DFT results

Task: estimate the r2SCAN+rVV10 result for a top Cd atom (originally bonded to 7 F) carrying 1 Br (the surface has 1 F fewer) on CdF2 surface with (111) orientation (1.50 nm² cell).
Answer: Bader charge of the Cd atom 1.45 e, outward displacement of the Cd atom 0.02 Å, length of the Cd atom's shortest bond to the surface 2.28 Å and number of the Cd atom's remaining bonds to the surface 6